## tetragonal MgBeSi2As4 (I-4)
r2SCAN results
rms displacement along one axis at 0 K (Mg): 0.057 Å
rms displacement along one axis at 0 K (Be): 0.071 Å
rms displacement along one axis at 0 K (Si): 0.048 Å
rms displacement along one axis at 0 K (As): 0.041 Å

## tetragonal BaPr2In2O7 (P4_2/mnm)
r2SCAN results
vibrational free energy (50 K): 51 meV/atom
vibrational free energy (100 K): 48 meV/atom
vibrational free energy (200 K): 35 meV/atom
vibrational free energy (298 K): 13 meV/atom
vibrational free energy (600 K): -93 meV/atom
vibrational free energy (1000 K): -291 meV/atom

## tetragonal Cu4ZrTe4 (I-42m)
r2SCAN+rVV10 results
vibrational free energy (50 K): 23 meV/atom
vibrational free energy (100 K): 17 meV/atom
vibrational free energy (200 K): -8 meV/atom
vibrational free energy (298 K): -44 meV/atom
vibrational free energy (600 K): -199 meV/atom
vibrational free energy (1000 K): -465 meV/atom

## K2Se2O7 (C2/c), holes
r2SCAN+SOC results
remark: The holes are so heavy that they may hop rather than move in bands, which the calculation assumes
Seebeck coefficient at 600 K (doping 1e+18 per cm³): 840 μV/K
Seebeck coefficient at 600 K (doping 1e+19 per cm³): 641 μV/K
Seebeck coefficient at 600 K (doping 1e+20 per cm³): 443 μV/K
Seebeck coefficient at 600 K (doping 1e+21 per cm³): 245 μV/K